According to r²SCAN+rVV10, a lone N2 molecule on substrate-free graphene with a C6 ring vacancy whose 6 perimeter carbon sites are occupied by nitrogen (in its physisorption well on the way out) has a maximum displacement of the membrane atoms of 0.01 Å and a net spin magnetic moment μs of 0.00 μB. According to r²SCAN+rVV10, an individual HF molecule on an unsupported, one-atom-thick h-BN membrane perforated by removing one six-atom ring, with each of the 6 rim atoms bonded to one hydrogen atom (at its physisorption site) has a maximum displacement of the membrane atoms of 0.25 Å and a net spin magnetic moment μs of 0.00 μB.